First-principles data

* Hf2NiP (P21/m), anion: P: r2SCAN energy change on hydrolysis to give PH3 -0.99 eV per H₂O